DFT results

cubic scandium oxide [Ia3̄, no. 206], Zr at the Sc position complexed with the H interstitial, charge 0, on the Sc site with 6 O at 2.08 to 2.16 Å, atom: Sc with 6 O at 2.07 to 2.22 Å and 1 H at 2.11 Å, 2.1 Å from the defect
functional: r2SCAN meta-GGA
Bader charge of Sc (ground state): 2.07 e
change in the Bader charge of Sc (from the perfect crystal): 0.00 e

iridium oxide (IrO₂) [P4₂/mnm, no. 136], vacancy-mediated migration of Sc, substitutional on the Ir site, paired with V_Ir
functional: r2SCAN meta-GGA
Bader charge of Sc (at the transition state): 2.12 e
magnetic moment of Sc (at the transition state): 0 μB
relaxation volume (at the transition state): 7.7 Å³
shortest Sc-O distance (at the transition state): 1.99 Å

one Sc atom on free-standing monolayer 1H-WS2 with a vacancy of one W and three of its S neighbours (cut from the upper face), where it lands from below
functional: r²SCAN+rVV10
Bader charge of Sc: 1.60 e
Hirshfeld moment of Sc: 0.01 μB
net spin moment: 1 μB
shortest Sc-S distance: 2.38 Å
shortest Sc-W distance: 2.90 Å